* ScAgI4 in P2/m, no. 10: PBE+D3(BJ) lowest optical phonon at the zone centre (negative if imaginary) 24.52 cm⁻¹
* MgZn2O3 in P3m1, no. 156, -1% biaxial strain in the (0001) plane: CHGNet 0.3.0 (machine-learned potential) lowest optical phonon at the zone centre (negative if imaginary) 48.32 cm⁻¹
* Na3Cl2Br in I4/mmm, +2% biaxial strain in the (110) plane: PW91 lowest optical phonon at the zone centre (negative if imaginary) 59.75 cm⁻¹
* ZrWSSe3 in P3m1, no. 156: GFN1-xTB (tight binding) lowest optical phonon at the zone centre (negative if imaginary) 18.07 cm⁻¹
* ordered In0.4Al0.6P0.8As0.2 in R3m, no. 160: GFN1-xTB (tight binding) lowest optical phonon at the zone centre (negative if imaginary) 27.44 cm⁻¹
* Fe3Sn in Fm-3m, no. 225: DFT-PBEsol lowest optical phonon at the zone centre (negative if imaginary) 177.9 cm⁻¹
* AgCuS in Cmcm, no. 63, -1.2% biaxial strain in the (010) plane: DFT-PBE lowest optical phonon at the zone centre (negative if imaginary) 39.05 cm⁻¹
* K2PtBr4 in P4/mmm, +0.8% biaxial strain in the (001) plane: DFT-PBE lowest optical phonon at the zone centre (negative if imaginary) 41.70 cm⁻¹